{"compound": "H_i defect in amorphous In-Ga-Zn oxide, cation ratio In:Ga:Zn = 10:1:1", "method": "r2SCAN", "remark": "a learned potential made the glass; not checked against measurements", "σ over sites of the lowest single-hop barrier, proton hopping to another O, charge +1 [eV]": 0.26}
{"compound": "NH2- and H-covered (10-10) face of GaN (one NH2 on each topmost gallium, one H on each topmost nitrogen)", "system": "etch step *Ga + *NH2 + HBr(g) → *Ga-Br + NH3(g) (HBr turning NH2 into NH3), computational cell spanning 0.99 nm² in the surface plane", "method": "r2SCAN+rVV10", "remark": "not checked against measurements", "energy of reaction for infinitely separated reactants and products [eV]": -1.07, "energy of reaction for the most favourable site examined, with reactants and products at infinite separation [eV]": -1.21}
{"compound": "amorphous indium gallium oxide with an atomic In:Ga ratio of 1:2", "system": "In atom (bonded to 6 O at 2.13 to 2.28 Å), defect-free, melt-quenched sample 1", "method": "r2SCAN with semicore states", "remark": "such values missed their lab check, which had only other elements; a learned potential made the glass", "C_Q (e²qQ/h) of ¹¹⁵In [MHz]": 95}
{"compound": "α-cristobalite SiO2(101) with 4.9 single silanols per nm²", "system": "Al atom (in C4H10AlO4; bonded to O and C, and to 2 O of the surface) of the adsorbed product of the step O-AlMe(OiPr)* + O3 → O-AlMe(OCMe2-OOOH)* (earlier: AlMe2(OiPr) monomer binds at O-H and loses Me as CH4), coverage 0.61 per nm²", "method": "HSE06 ΔSCF on r2SCAN+rVV10 geometries", "remark": "its lab check passed, but had no case like this; its calibration, in a metal, may not carry over; the product may have lower forms", "Al 2p3/2 XPS binding energy referred to the vacuum level of the surface before adsorption and calibrated to a single measured peak [eV]": 79.53}
{"compound": "cleavage of the Si–O bond in Si(OSiH3)2(CH3)-OSiH3, a molecular model of low-k organosilicate glass, by aqueous HCl", "system": "direct mechanism with no adduct intermediate, 3 additional explicit waters, preformed etchant complex at 1 mol/L", "method": "ωB97M-V/SMD//B3LYP-D4", "remark": "this method missed its lab check", "gas-phase electronic term ΔE‡_gas of the Gibbs energy of activation at 25 °C [kJ mol⁻¹]": -37.0, "implicit solvation term in ΔG‡ (25 °C) [kJ mol⁻¹]": 68.4, "ΔZPE‡ at 25 °C [kJ mol⁻¹]": 4.8, "thermal contribution to the activation enthalpy (excluding zero-point energy) at 25 °C [kJ mol⁻¹]": 4.2, "entropic contribution (−TΔS‡) to the Gibbs free energy of activation at 25 °C [kJ mol⁻¹]": 48.0}
{"compound": "Rh", "space_group": "Fm-3m, #225", "system": "freestanding 2.2-nm-thick (111)-oriented thin film, d = 10 ML, current parallel to [10-1], T = 300 K", "method": "PBEsol on rescaled r2SCAN geometries", "remark": "not checked against measurements; functionals differ widely on its moments", "G_ball/W [G₀/nm]": 53.8, "specific ballistic conductance Gb/A [×10¹⁵ S/m²]": 1.91, "ballistic conductance per unit area normalised by its bulk value": 0.822, "relative conductivity σ/σ_bulk (constant-τ approximation, same τ for both)": 0.660}
{"compound": "OH-terminated amorphous HfO2 (6.7 OH nm⁻²)", "system": "reaction O-H* + Hf(NEtMe)4 → O-Hf(NEtMe)3* + HNEtMe (Hf(NEtMe)4 = tetrakis(ethylmethylamido)hafnium) at a full inhibitor layer of bis(dimethylamino)dimethylsilane (bound by SiMe2(NMe2)2 + H* → SiC4H12N* + C2H7N; 1.7 per nm²), cell footprint 1.19 nm²", "method": "r2SCAN+rVV10", "remark": "a surface atom is drawn up, over an unknown barrier; an unconfirmed saddle; one patch of a glass that a learned potential made", "H–N distance between the reacting atoms in the transition state [Å]": 1.49, "Hf–O distance between the reacting atoms in the transition state [Å]": 2.26, "O–H distance between the reacting atoms in the transition state [Å]": 1.11, "Hf–N distance between the reacting atoms in the transition state [Å]": 2.24}
{"compound": "non-crystalline In–Ga–Zn oxide with [In]:[Ga]:[Zn] = 1:4:1", "system": "O atom (bonded to 3 Ga; 2.94 Å from the defect) at an O vacancy holding one H (charge +1; as H on metal; the missing O was bonded to 3 Ga; nearest metals Ga at 1.8 Å, Ga at 2.0 Å, Ga at 2.2 Å, Ga at 3.1 Å and Zn at 3.1 Å)", "method": "LAK on r2SCAN geometries", "remark": "such values missed their lab check; a learned potential made the glass", "¹⁷O quadrupole coupling C_Q (eQV_zz/h) [MHz]": 4.84}
{"compound": "gas-phase ion-pair formation e⁻ + RuCpH(CO)2 → RuH(CO)2⁺ + Cp⁻ + e⁻", "method": "PBE0-D3(BJ)//ωB97X-D3(BJ)", "remark": "not checked against measurements", "thermodynamic threshold energy at 0 K [eV]": 10.19}
{"compound": "hydroxyl-terminated α-Al2O3(0001), 15.3 bridging OH per nm²", "system": "reaction O-H* + SiHCl3 → O-SiHCl2* + HCl (first ligand exchange), cell cross-section 1.37 nm² parallel to the surface", "method": "HSE06-D3(BJ)//r2SCAN+rVV10", "remark": "r2SCAN+rVV10 missed its lab check on barriers", "activation energy from the adsorbed state [eV]": 0.48, "saddle-point energy relative to the separated reactants [eV]": -0.10, "ΔE‡_overall, largest rise from any state to a subsequent one, desorption step included [eV]": 0.68}
{"compound": "fcc Cu Σ11 (113)[1-10] symmetric tilt GB with Ru at the boundary", "system": "solute in place of Cu, solute density per area 3.14 nm⁻²", "method": "PBEsol + Landauer transport", "remark": "the same calculation in r2SCAN missed its lab check on pure metals' clean boundaries; the solute hardly binds there; the solute's site lies off the boundary plane; may not be converged", "excess specific resistance relative to the clean boundary [fΩ m²]": 0.525, "resistance–area product (RA) [fΩ m²]": 0.590, "electron reflection coefficient R (mean) [%]": 40.1, "area-normalized Landauer conductance [×10¹⁵ S/m²]": 0.6797}
{"compound": "an isolated pair of neutral Pd and Sb atoms", "system": "lowest electronic state found, head-on collision, by centre-of-mass energy", "method": "scalar-relativistic ωB97M-V", "remark": "not checked against measurements", "r_min at 1 eV [Å]": 1.994, "r_min at 3 eV [Å]": 1.888, "r_min at 10 eV [Å]": 1.703, "r_min at 30 eV [Å]": 1.486, "r_min at 100 eV [Å]": 1.224, "r_min at 300 eV [Å]": 0.971}
{"compound": "the gas-phase reaction RuO4 + Si(NH2)4 → RuO3(NHSi(NH2)3)(OH)", "system": "second reactant: a molecular model of an amino group; surface modeled: silicon nitride", "method": "r2SCAN-D4//ωB97X-D3(BJ)", "remark": "not checked against measurements; spin-contaminated; part of the path wasn't followed, so the barrier may be higher", "activation enthalpy at 298 K relative to the separated reactants on the singlet surface [kJ mol⁻¹]": 102.3}
{"compound": "hexagonal La2O3", "space_group": "P-3m1, #164", "system": "Ta(La) center", "method": "r2SCAN with HSE06 band edges", "remark": "a charge may not be stable; such peaks were too low in GaN", "photoluminescence peak energy for radiative recombination of a valence-band hole with the defect in charge state +1 [eV]": 2.85}
{"compound": "amorphous Ga-Zn oxide (Ga:Zn = 1:5)", "system": "Zn atom (neighbours O at 1.93, 2.01, 2.14 and 2.18 Å; nearest metal Zn at 2.96 Å; 2.03 Å from the defect) at an O vacancy (charge +1; the missing O was bonded to 4 Zn; nearest metals Zn at 2.0 Å, Zn at 2.0 Å, Zn at 2.1 Å, Zn at 2.2 Å and Zn at 2.8 Å)", "method": "LAK on r2SCAN geometries", "remark": "not checked against measurements; a learned potential made the glass; it may ionize in a larger cell; the isotropic part lacks core polarization; this form is never the stable one in HSE06", "a_iso(⁶⁷Zn) [MHz]": 13.0, "principal ⁶⁷Zn HFCC (smallest in magnitude) [MHz]": 10.3, "zinc-67 principal hyperfine parameter A of intermediate magnitude [MHz]": 12.2, "largest-magnitude ⁶⁷Zn A-tensor principal component [MHz]": 16.6}
{"compound": "non-crystalline In–Ga–Zn oxide with [In]:[Ga]:[Zn] = 1:1:2", "system": "O atom (bonded to 2 Ga and 1 Zn at 1.85 to 1.93 Å), defect-free, melt-quenched sample 6", "method": "r2SCAN", "remark": "such values missed their lab check; a learned potential made the glass", "¹⁷O quadrupole coupling C_Q (eQV_zz/h) [MHz]": 5.72, "EFG asymmetry parameter η": 0.38}
{"compound": "the reaction Mo((CH3)3CN)2(N(CH3)2)2* → Mo(CH3C(CH2)(CH3)N)((CH3)3CN)(N(CH3)2)2* + H* on Mo(110) precovered with 9.1 NH per nm²", "system": "1.75 nm² cell", "method": "harmonic transition-state theory on RPBE//rev-vdW-DF2", "remark": "it may split as it lands; the layer rearranges into a higher form than its reference, and a lower one may exist; getting through the layer probably has a higher barrier; may be too fast, as any rise to the separated fragments isn't counted; the reactant is unbound in this method, so this means little", "log10 of the forward rate constant in s⁻¹ at 200 °C": -28.2, "log10 of the forward rate constant in s⁻¹ at 300 °C": -22.1, "log10 of the forward rate constant in s⁻¹ at 400 °C": -17.8}
{"compound": "gas-phase dissociative electron attachment e⁻ + Cr(acac) → Cr + acac⁻", "system": "acac: acetylacetonato", "method": "r2SCAN-D4//ωB97X-D3(BJ)", "remark": "not checked against measurements", "thermodynamic threshold energy at 0 K [eV]": 0.65}
{"compound": "Ta3N5", "space_group": "Cmcm, #63", "system": "Co(i) center", "method": "HSE06", "remark": "a lower state may be missing; less sure for a partly filled d or f shell; this method missed its lab check", "trap level Et − Ev (2+/+) [eV]": 1.67, "trap depth Ec − Et (2+/+) [eV]": 0.60}
{"compound": "reaction Ru(chd)(CO)* → Ru(CO)* + chd* on Ru(0001)", "system": "chd: 1,3-cyclohexadiene", "method": "rev-vdW-DF2", "remark": "this method missed its lab check; close to its periodic image, so may depend on the cell's size; DFT didn't follow the whole path", "activation barrier relative to the adsorbed reactant [eV]": 0.77}
{"compound": "aqueous cleavage of the As-O bond of As(OH)2-OAs(OH)2 (a cluster model of the native oxide of a III-V compound of As) by H2O2 (keeping its O-O bond)", "system": "3 more waters included explicitly, 1 mol dm⁻³ etchant, proceeds directly with no adduct", "method": "ωB97M-V/C-PCM//B3LYP-D4", "remark": "this method missed its lab check; the change with temperature is unreliable; a lower path may exist", "log₁₀(k_TST/s⁻¹) per bond (80 °C, [etchant] = 1 M)": -1.3}
{"compound": "non-crystalline In–Ga–Zn oxide with [In]:[Ga]:[Zn] = 4:1:1", "system": "In atom (bonded to 5 O; 2.72 Å from the defect) at an O vacancy holding two H (charge +2; as one H on metal and a hydroxyl; the missing O was bonded to 3 In and 1 Zn; nearest metals Zn at 1.9 Å, In at 2.1 Å, In at 2.2 Å, In at 2.4 Å and In at 3.6 Å)", "method": "HSE06 on r2SCAN geometries", "remark": "such values missed their lab check, which had only other elements; a learned potential made the glass", "C_Q (e²qQ/h) of ¹¹⁵In [MHz]": 334}
{"compound": "amorphous Ga2O3", "system": "Ga atom (with a share of the trapped electrons; neighbours O at 1.86, 1.87 and 1.93 Å; nearest metal Ga at 2.39 Å; 2.81 Å from the defect) at interstitial H (charge -1; as a hydroxyl; nearest metals Ga at 2.5 Å, Ga at 2.5 Å, Ga at 2.8 Å, Ga at 3.0 Å and Ga at 3.0 Å)", "method": "HSE06 ΔSCF on r2SCAN geometries", "remark": "not checked against measurements; a learned potential made the glass; metals trap two of the electrons, and in HSE06 such forms are almost never as stable as charge +1; includes a lasting rearrangement of the glass; without the cell's charged background, about 0.2 eV higher per unit of positive charge", "ΔBE(Ga 2p) relative to the Ga mean in the defect-free film [eV]": -0.70}
{"compound": "the reaction RuO(OH)* → RuO2* + H* on Al-terminated RuAl(100)", "method": "r2SCAN+rVV10//rev-vdW-DF2", "remark": "this method puts whole depositions too far uphill", "ΔrE for separately adsorbed species [eV]": 0.20}
{"compound": "O adlayer on γ-TiAl (110), Al termination", "system": "1.37 nm² of surface per periodic cell", "method": "optB88-vdW//rev-vdW-DF2", "remark": "not checked against measurements; the surface itself rearranges; lies above a mixture of thinner and denser layers in rev-vdW-DF2", "integral formation energy per adsorbate at 6.6 nm⁻², referred to gaseous O2 [eV]": -4.66, "integral formation energy per adsorbate at 8.8 nm⁻², referred to gaseous O2 [eV]": -4.69, "integral formation energy per adsorbate at 11.0 nm⁻², referred to gaseous O2 [eV]": -4.73, "integral formation energy per adsorbate at 13.1 nm⁻², referred to gaseous O2 [eV]": -4.76, "integral formation energy per adsorbate at 15.3 nm⁻², referred to gaseous O2 [eV]": -4.76, "integral formation energy per adsorbate at 17.5 nm⁻², referred to gaseous O2 [eV]": -4.77}
{"compound": "non-crystalline In–Ga–Zn oxide with [In]:[Ga]:[Zn] = 2:1:2", "system": "O atom (bonded to 2 In and 1 Zn; 2.96 Å from the defect) at an O vacancy holding one H (charge -1; as H on metal; the missing O was bonded to 3 In and 1 Ga; nearest metals Ga at 1.6 Å, In at 2.2 Å, In at 2.4 Å, In at 2.5 Å and Ga at 3.4 Å)", "method": "HSE06 on r2SCAN geometries", "remark": "such values missed their lab check; a learned potential made the glass; it may ionize in a larger cell; metals trap two of the electrons, and in HSE06 such forms are almost never as stable as charge +1; includes a lasting rearrangement of the glass", "¹⁷O quadrupole coupling C_Q (eQV_zz/h) [MHz]": 6.07}
{"compound": "gas-phase reaction BMe2(iBu) → BMe2 + iBu", "method": "PBE0-D3(BJ)", "d(B-C) to the leaving ligand in the reactant [Å]": 1.571, "sum of Wiberg-Mayer bond orders to the leaving ligand": 1.01, "relaxed bond stiffness (inverse compliance) of the bond being cleaved [N/m]": 356, "atoms-in-molecules (AIM) charge on the leaving ligand in the reactant [e]": -0.66, "bond snapping energy (electronic, unrelaxed fragments) [kJ mol⁻¹]": 471}
{"compound": "YPb3", "space_group": "Pm-3m, #221", "system": "r²SCAN geometry", "method": "r2SCAN + SOC + Boltzmann transport with a constant relaxation time", "remark": "the same calculation in r2SCAN missed its lab check on Hall coefficients for a constant mean free path", "ordinary RH (295 K, B → 0) [×10⁻¹⁰ m³/C]": 4.55}
{"compound": "Si0.5Ge0.5(100), with OH on each dimer's Si and H on its Ge, on alternate sides of the row", "system": "surface Ge atom (bonded to H and 2 Ge, and to C of the adsorbate; 1.4 Å below the adsorbate-free surface's top heavy atom) beside reacted CO2 (inserted into a surface Ge-Si bond), coverage 0.82 per nm²", "method": "HSE06 ΔSCF on r2SCAN+rVV10 geometries", "remark": "one random arrangement of the alloy; a 3p hole stands in for the 3d one; other products may be lower", "Ge 3d5/2 XPS binding energy referred to the vacuum level of the surface before adsorption and calibrated to a single measured peak [eV]": 33.96, "Ge 3d5/2 CLS relative to the substrate component [eV]": 0.53}
{"compound": "CCN* → CN* + C* on Si-terminated CoSi2(111)", "method": "optB88-vdW//rev-vdW-DF2", "remark": "the same calculation in rev-vdW-DF2 missed its lab check", "activation barrier relative to the adsorbed reactant [eV]": 1.30}
{"compound": "amorphous InGaZnO4 (cooled at 3 K/ps)", "system": "O atom (bonded to 2 In and 1 Ga; 3.07 Å from the defect) at interstitial H (charge -1; as H on metal; nearest metals Ga at 1.7 Å, Zn at 1.9 Å, Ga at 2.4 Å, Ga at 2.6 Å and Ga at 3.2 Å)", "method": "HSE06 on r2SCAN geometries", "remark": "such values missed their lab check; a learned potential made the glass; usually not the lowest form at this charge", "¹⁷O quadrupole coupling C_Q (eQV_zz/h) [MHz]": 5.61}
{"compound": "isolated He⁰–Mo⁰ atom pair", "system": "lowest state identified, negative values mean the molybdenum end is negative", "method": "scalar-relativistic r2SCAN", "electric dipole moment at an internuclear distance of 2.2 Å [D]": -1.49, "electric dipole moment at an internuclear distance of 2.4 Å [D]": -1.12, "electric dipole moment at an internuclear distance of 2.6 Å [D]": -0.82, "electric dipole moment at an internuclear distance of 2.8 Å [D]": -0.59, "electric dipole moment at an internuclear distance of 3 Å [D]": -0.42}